Computed values

[r2SCAN meta-GGA] Ba,Nb co-doped antipolar orthorhombic Pbca ZrO2 with 6.25% Ba and 12.5% Nb on the cation sites, 0 GPa, Zr26Nb4Ba2O64 quasirandom supercell, single configuration (remark: not checked against measurements): smallest of the three pseudocubic lattice parameters = 5.074 Å, intermediate pseudocubic lattice parameter = 5.133 Å, longest pseudocubic lattice parameter = 5.301 Å
[r2SCAN meta-GGA] antipolar Pbca phase of HfO2 with Be substituted on 3.12% of the cation sites and 1.56% of the O sites vacant for charge compensation, film constrained in plane to the (111) net of the polar phase, biaxially strained by 0%, own lowest-energy orientation, alloy modeled by one Hf31BeO63 SQS (remark: not checked against measurements): smallest of the three pseudocubic lattice parameters = 5.027 Å, intermediate pseudocubic lattice parameter = 5.049 Å, longest pseudocubic lattice parameter = 5.237 Å
[r²SCAN+rVV10] polar Pca2₁ phase of ZrO2 with 12.5 cat.% Ti, film constrained in plane to the (001) net of the polar phase, biaxially strained by -2%, own lowest-energy orientation, alloy modeled by one Zr28Ti4O64 SQS (remark: not checked against measurements): smallest of the three pseudocubic lattice parameters = 4.916 Å, intermediate pseudocubic lattice parameter = 5.155 Å, longest pseudocubic lattice parameter = 5.279 Å
[r2SCAN meta-GGA] (Al,P)-codoped HfO2 in the non-polar Pbcn phase, with Al on 9.38% and P on 9.38% of cation sites, 0 GPa, Hf26Al3P3O64 quasirandom supercell, single configuration (remark: not checked against measurements): smallest of the three pseudocubic lattice parameters = 4.873 Å, intermediate pseudocubic lattice parameter = 5.054 Å, longest pseudocubic lattice parameter = 5.457 Å